First-principles data

BaCoP2O7 (space group P-1), at 300 K | r²SCAN+U | κ_lat 1.9 W/m-K | lattice contribution to thermal conductivity in the isotopically pure limit 1.9 W/m-K | lattice thermal conductivity at a grain size of 100 nm 1.5 W/m-K | phonon thermal diffusivity 0.90 mm²/s | CV per unit volume 2.13 MJ/(m³ K) | heat-capacity-weighted anharmonic linewidth-to-frequency ratio in percent 2.5